- triclinic WNCl<sub>3</sub> (P-1, triclinic): r2SCAN+rVV10 electron mass 8° off the [1−11] direction 3.1 m_0, electron mass 12° off the [110] direction 8.2 m_0, electron mass 14° off the [011] direction 14 m_0
- monoclinic Cu<sub>2</sub>CdGeSe<sub>4</sub> (Pc, monoclinic): DFT (r2SCAN) 11 component of the elastic stiffness tensor in Voigt notation 120 GPa, 12 component of the elastic stiffness tensor in Voigt notation 40.7 GPa, 13 component of the elastic stiffness tensor in Voigt notation 37.2 GPa, 22 component of the elastic stiffness tensor in Voigt notation 97.2 GPa, 23 component of the elastic stiffness tensor in Voigt notation 48.6 GPa, 33 component of the elastic stiffness tensor in Voigt notation 93.8 GPa
- C10H22N4S2 (P21/c): r2SCAN+rVV10 mean Bader charge on carbon atoms 0.25 e, mean Bader charge on hydrogen atoms 0.11 e, mean Bader charge on nitrogen atoms -1.27 e, mean Bader charge on sulfur atoms 0.14 e
- tetragonal manganese nickel germanide (MnNi<sub>6</sub>Ge) (P4/mmm, tetragonal): DFT (r2SCAN) magnetization 0.85 T, spin polarization at the Fermi level -32 %